First-principles data

melt-quenched amorphous InGaZnO<sub>4</sub> (quench rate 3 K/ps), O atom (bonded to 3 In and 1 Zn; 3.23 Å from the defect) at interstitial H (charge -1; as H on metal; nearest metals Zn at 1.7 Å, Zn at 1.9 Å, In at 2.2 Å, Ga at 2.7 Å and Ga at 3.1 Å) | DFT (r2SCAN) (remark: not checked against measurements; a learned potential made the glass; usually not the lowest form at this charge; includes a lasting rearrangement of the glass; without the cell's charged background, about 0.2 eV higher per unit of positive charge; with the core hole its sign may differ) | initial-state chemical shift of the O 1s binding energy from its mean in the defect-free film -0.17 eV | initial-state O 1s core-level binding energy shift relative to the same atom in the defect-free structure 0.21 eV
amorphous In-Ga-Zn oxide (In:Ga:Zn = 5:1:6), O atom (bonded to 1 In and 3 Zn; 3.26 Å from the defect) at an O vacancy (charge 0; the missing O was bonded to 1 In and 3 Zn; nearest metals In at 1.5 Å, Zn at 1.5 Å, Zn at 2.4 Å, Zn at 2.9 Å and In at 3.5 Å) | DFT (r2SCAN) (remark: not checked against measurements; a learned potential made the glass; it may ionize in a larger cell; with the core hole its sign may differ) | initial-state chemical shift of the O 1s binding energy from its mean in the defect-free film 0.34 eV | initial-state O 1s core-level binding energy shift relative to the same atom in the defect-free structure 0.02 eV